Simulation summary

hydroxyl-terminated hexagonal La$_{2}$O$_{3}$(0001) with a surface OH density of 10.0 nm⁻², reaction O-H* + O-Hf(NMe2)3* → (O)2Hf(NMe2)2* + HNMe2 (later ligand exchange; following O-H* + Hf(NMe2)4 → O-Hf(NMe2)3* + HNMe2; the grafted Hf is bonded to one O and two OH of the surface), surface supercell of 1.20 nm²; r²SCAN+rVV10; Bader charge of the reacting O atom at the transition state: -1.36 e; Bader charge of the reacting H atom at the transition state: 0.55 e; Bader charge of the reacting Hf atom at the transition state: 2.60 e; Bader charge of the reacting N atom at the transition state: -1.23 e
gas-phase reaction SnMe → Sn + Me; a collision-limit estimate on PBE0-D3(BJ) (remark: not checked against measurements; spin-orbit coupling is treated only roughly); log10 of an upper bound on the high-pressure rate constant in s⁻¹ (200 °C): -7.6; log10 of an upper bound on the high-pressure rate constant in s⁻¹ (300 °C): -3.6; log10 of an upper bound on the high-pressure rate constant in s⁻¹ (400 °C): -0.8
gas-phase reaction Ti(NMe2)3(OAc) → Ti(NMe2)3 + OAc; ωB97M-V//PBE0-D3(BJ) (remark: not checked against measurements); bond dissociation enthalpy at 298 K: 475.1 kJ/mol; Gibbs energy of reaction at 298 K and 1 bar: 418 kJ/mol; Gibbs energy of reaction at 500 K and 1 bar: 377 kJ/mol; Gibbs energy of reaction at 700 K and 1 bar: 338 kJ/mol
amorphous Ga-Zn oxide (Ga:Zn = 2:1), O atom (bonded to 3 Ga; 3.29 Å from the defect) at an O vacancy (charge +2; the missing O was bonded to 3 Ga; nearest metals Ga at 2.0 Å, Ga at 2.2 Å, Ga at 2.4 Å, Zn at 3.1 Å and Ga at 3.1 Å); LAK on r²SCAN geometries (remark: such values missed their lab check; a learned potential made the glass); quadrupole coupling C_Q of ¹⁷O: 5.88 MHz
chlorinated ($\bar{1}$11)-oriented slab of monoclinic HfO$_{2}$ with 9.2 × 10¹⁴ chlorine atoms per cm², reaction Hf(SCH3)* + Cl* + CH3SH(g) → Hf(SCH3)2* + HCl(g) at a top Hf atom (originally bonded to 4 O and 3 Cl), cell area 1.31 nm²; r²SCAN+rVV10 (remark: not checked against measurements; includes the strain of a crowded layer; may include a rearrangement of the surface); reaction energy of the ligand's uptake: 0.29 eV
cubic rocksalt (B1) Al$_{0.67}$Sc$_{0.33}$N with magnesium and hafnium substituting 2.08% and 2.08% of the cations, respectively, fully relaxed Al$_{30}$Sc$_{16}$HfMgN$_{48}$ supercell, one special quasi-random structure; r²SCAN (remark: not checked against measurements); lattice constant a: 4.237 Å
Si dangling bond (backed by one Ge, one O and one Si) with As in place of the Si near the interface of HfO2/SiO2 on Si0.75Ge0.25(001) strained to Si, Si$_{0.75}$Ge$_{0.25}$ side, 0.6 Å from interface 1, i.e. the upper (001) face of Si$_{0.75}$Ge$_{0.25}$ meeting SiO$_{2}$; HSE06 (remark: one site in one model); net spin moment (charge state -1): 1 μB; length of the As atom's shortest bond, to Si (charge state -1): 2.353 Å; intrinsic atomic orbital (IAO) charge of the As atom (charge state -1): -0.03 e; largest Hirshfeld spin of one atom, on As (charge state -1): 0.65 μB
cyclo[C(CHCH$_{3}$)CCCHCH](ads) → cyclo[C(CHCH$_{2}$)CCCHCH](ads) + H(ads) over Si-terminated NiSi$_{2}$ (111); rev-vdW-DF2; C-H distance in the transition state (breaking bond): 1.49 Å; magnitude of the transition state's imaginary frequency (rigid slab): 894 cm-1; net Bader charge on the adsorbate in the transition state: -1.76 e; zero-point correction to the forward barrier: -0.18 eV